1. ZrPtS4 (P2/m), -2% biaxial strain in the (100) plane: PBE+D3(BJ) (remark: doubtful) effective mass of electrons 0.41 m_e
2. TiSi4C5 (R3m): DFT (PBE) effective mass of electrons 0.54 m_e
3. HfSi3O8 (P3m1), in the GeSi3O8 lattice: DFT (PBEsol) effective mass of electrons 0.67 m_e
4. ordered Cd0.8Hg0.2Te (R3m): AM05 (remark: doubtful: the gap is so narrow that the bands may be inverted) effective mass of electrons 0.03 m_e
5. thortveitite-type In2Si2O7, under biaxial strain of +2.25% in the (100) plane: DFT (PBE) effective mass of electrons 0.34 m_e
6. Ti2LaKO6 (P4/mmm), [100]–[001] shear strain: +2.4%: DFT-LDA effective mass of electrons 0.54 m_e
7. β-MoHg2O4 (P21/c), +2.4% strain along [001], no Poisson relaxation: rev-vdW-DF2 (remark: doubtful) effective mass of electrons 1.02 m_e
8. AlSiGeTaO8 (I-4m2): DFT-LDA effective mass of electrons 0.92 m_e
9. GaFeLa2O6 (R-3): DFT (PBE) (remark: doubtful) effective mass of electrons 3.51 m_e
10. HfSnSi2O8 (Pmmm): DFT (PBEsol) effective mass of electrons 0.45 m_e
11. Ga4NP3 (P-4m2): r2SCAN meta-GGA effective mass of electrons 0.14 m_e
12. Mo2W2S3Se5 (P3m1), under biaxial strain of -1% in the (0001) plane: GLLB-SC effective mass of electrons 0.56 m_e